Calculations on the aqueous cleavage of the Al-O bond of Al(OH)2(H2O)-OAl(OH)2(H2O) (a cluster model of Al2O3) by Cl⁻ (3 further explicit waters, etchant at 1 mol/L, a path on which the metal first binds the new group) with r2SCAN-D4/SMD//B3LYP-D4 (remark: this method missed its lab check; includes the metal's uptake of water; the metal may hold too few waters; forms with a further bridge, which can be much lower, were left out) yield a Gibbs free energy change from the separated reactants to the bond-intact intermediate bearing a new non-water ligand on the metal center at 25 °C of -5.2 kJ mol⁻¹ and a Gibbs free energy of the product complex relative to the separated reactants at 25 °C of 3.0 kJ mol⁻¹.
With r2SCAN-D4/SMD//B3LYP-D4, we obtain for the aqueous cleavage of the Si-O bond of SiF3-OSO2OH (a cluster model of SiO2 in sulfuric acid) by HF (with 3 extra explicit water molecules and 1 M etchant, via an associative route) (remark: this method missed its lab check) a ΔG$_{IM}$ relative to the sum of the isolated reactants (adduct intermediate, T = 25 °C) of -69.5 kJ mol⁻¹ and a Gibbs free energy of the product complex relative to the separated reactants at 25 °C of -65.6 kJ mol⁻¹.
With ωB97M-V/SMD//B3LYP-D4, we obtain for the BF$_{2}$-OSi(OH)$_{3}$ + H$_{3}$PO$_{4}$ reaction in water (B–O cleavage, borosilicate glass cluster model) (with 3 extra explicit water molecules and 1 M etchant, via an associative route) (remark: this method missed its lab check) a ΔG$_{IM}$ relative to the sum of the isolated reactants (adduct intermediate, T = 25 °C) of -32.9 kJ mol⁻¹.
With ωB97M-V/C-PCM//B3LYP-D4, we obtain for the aqueous Si(OSiH$_{3}$)$_{2}$(NH$_{2}$)-OSiH$_{3}$ + H$_{3}$PO$_{4}$ reaction (Si–O cleavage, silicon oxynitride cluster model) (with 3 extra explicit water molecules and 1 M etchant, via an associative route) (remark: this method missed its lab check) a ΔG$_{IM}$ relative to the sum of the isolated reactants (adduct intermediate, T = 25 °C) of -22.6 kJ mol⁻¹.